DFT (PBEsol) predicts that scandium and molybdenum co-doped tetragonal-phase ZrO₂ (P42/nmc), at 12.5% and 6.25% of cation sites, respectively (fully relaxed, single Zr₂₆Sc₄Mo₂O₆₄ SQS) (remark: not checked against measurements) has a shortest edge of the pseudocubic cell of 5.060 Å, a middle edge of the pseudocubic cell of 5.079 Å and a longest edge of the pseudocubic cell of 5.161 Å. r2SCAN+rVV10 gives a 2-atom W cluster on bare Ge(100), with buckled dimers (p(2×2)) (lowest form found, including any reaction with the surface) (remark: this method missed its lab check; may include a change of the surface itself; an atom lies within the surface; the lowest form lies wholly beneath the top layer; it reacts with the surface, and a lower structure may well be missing) a binding energy per atom against isolated adatoms (positive if bound) of -0.04 eV, an energy per atom relative to the bulk metal of 2.00 eV and a binding energy per atom against free atoms (positive if bound) of 6.35 eV. HSE06 on r2SCAN geometries predicts that an O atom (bonded to 1 In and 2 Ga; 3.87 Å from the defect) at interstitial H (charge -1; as a hydroxyl; nearest metals Ga at 2.5 Å, Ga at 2.6 Å, In at 2.8 Å, In at 3.0 Å and In at 3.1 Å) in a-In-Ga-O (cation ratio In:Ga = 1:2) (remark: such values missed their lab check; a learned potential made the glass; metals trap two of the electrons, and in HSE06 such forms are almost never as stable as charge +1; includes a lasting rearrangement of the glass) has a quadrupole coupling C_Q of ¹⁷O of 6.53 MHz. HSE06 at r2SCAN's lattice predicts that a gallium-site vacancy adjacent to a silicon-for-gallium substitution (VGa–SiGa) in GaAs (charge -2, Cs symmetry, local vibrational mode: the 2nd highest of 3) has a harmonic wavenumber (64-site cell, one k-point) of 364 cm-1. r2SCAN+rVV10//rev-vdW-DF2 predicts that the reaction Rh(acac)(cod)* → Rh(cyclo[CH2CH2CHCHCH2CHCHCH])(acac)* + H* on Rh(111) precovered with 4.5 C2H5 per nm² (1.57 nm² cell, acac: acetylacetonate, cod: 1,5-cyclooctadiene) (remark: the same calculation in rev-vdW-DF2 missed its lab check on clean surfaces' barriers; the slab's lower magnetic state isn't used) has an activation barrier from the adsorbed reactant of 0.79 eV. ωB97X-D3(BJ) gives the GaF₃ + SiCl(CH₃)₃ → GaClF₂ + SiF(CH₃)₃ TS (ligand exchange, gas phase) (singlet reaction channel) a magnitude of the imaginary frequency of 172 cm-1 and a total Hirshfeld charge on the first reactant's atoms of -0.19 e. hybrid DFT (HSE06) gives a silicon-for-hafnium substitution adjacent to a scandium-for-hafnium substitution (SiHf–ScHf) in o-HfO₂ (Pca2₁) (charge 0, spin 1/2, about C1 symmetry, nucleus: Hf with 7 O at 2.05 to 2.37 Å, 3.57 Å from the atom with the most spin) (remark: a lower, rearranged state exists; the electron may be partly the host's own; the isotropic part lacks core polarization) a principal ¹⁷⁷Hf hyperfine value (smallest in size) of -3.82 MHz, a principal ¹⁷⁷Hf hyperfine value (middle in size) of -4.10 MHz and a principal ¹⁷⁷Hf hyperfine value (largest in size) of -4.30 MHz. r2SCAN on r2SCAN+rVV10 geometries predicts that a C atom (in C2H5Al; bonded to 2 H, C and Al) of the adsorbed product of the step O-H* + O-AlEt2* → (O)2AlEt* + C2H6 (earlier: AlEt3 monomer binds at O-H and loses Et as C2H6) on hydroxylated hexagonal La2O3(0001), with 10.0 OH per nm² (coverage 0.83 per nm²) (remark: one of several forms of this termination; the surface is metastable, as it has a lower form; the product may have lower forms) has a Bader charge of C (ground state) of -0.60 e.